DFT results

PBEsol run on Li2 Rh1 Sb1 in F-43m (remark: doubtful: two programs disagree under PBEsol) finished: electron-phonon coupling constant λ = 0.511
r2SCAN run on Zr6AuSn in Pm-3 finished: electron-phonon coupling constant λ = 0.199, electrons' mean free path at 300 K = 7.897 nm
r2SCAN run on Au1 Mo1 Ti2 in Fm-3m finished: electron-phonon coupling constant λ = 0.423, electrons' mean free path at 300 K = 4.054 nm
PBEsol run on Pd3In in Pmm2, on the lattice of Pd3Ag finished: electron-phonon coupling constant λ = 0.162, electrons' mean free path at 300 K = 15.15 nm
PBEsol run on NbAl in Cm finished: electron-phonon coupling constant λ = 0.559, electrons' mean free path at 300 K = 2.355 nm
r2SCAN run on Ag2 Au2 In1 in C2/m finished: electron-phonon coupling constant λ = 0.360, electrons' mean free path at 300 K = 15.53 nm
r2SCAN run on Nb1 W2 in Cmmm finished: electron-phonon coupling constant λ = 0.202, electrons' mean free path at 300 K = 22.19 nm
PBEsol run on Au1 Cu2 Zr1 in Pmm2, lattice fixed to that of ZrAuAg2 finished: electron-phonon coupling constant λ = 0.718, electrons' mean free path at 300 K = 3.291 nm
r2SCAN run on Ca1 Ga1 In1 La1 in F-43m finished: electron-phonon coupling constant λ = 0.721, electrons' mean free path at 300 K = 3.814 nm
r2SCAN run on Pd1 Ti1 Zn2 in F-43m finished: electron-phonon coupling constant λ = 0.325, electrons' mean free path at 300 K = 4.796 nm
r2SCAN run on ZrTiMoPd in F-43m, on the lattice of ZrTiMoCu finished: electron-phonon coupling constant λ = 0.119, electrons' mean free path at 300 K = 16.05 nm
PBEsol run on NbH in Cccm finished: electron-phonon coupling constant λ = 0.310, electrons' mean free path at 300 K = 13.20 nm